DFT results

compound & symmetry & case & theory & IP [eV] \\
\hline
CsAlH₂ & Cmcm & (100) face, 11.9 Å film & vdW-DF & 1.85 \\
VTe₂H & R3m & atomically thin sheet, 3 layers & r2SCAN+D3(BJ) & 5.06 \\
KMnVF6 & P312 & (11-20) surface, 8.2 Å film & r2SCAN+rVV10 & 5.24 \\
MgZn2S3 & Cmc21 & (100) surface, 17.4 Å film & LAK & 6.87 \\
dibarium silicide & Pnma & (001) face, 10.0 Å film & HSE12s & 2.05 \\
P2S3 & Pmn21 & sheet, 1 layer & HSE12s & 6.83 \\
AgCuF6 & R-3 & (11-20) surface, 5.2 Å film & PBEsol & 9.01 \\
ordered In₀.₈Al₀.₂P₀.₈As₀.₂ & I4̄m2 & (100) face, 8.3 Å film & PBEsol & 5.14 \\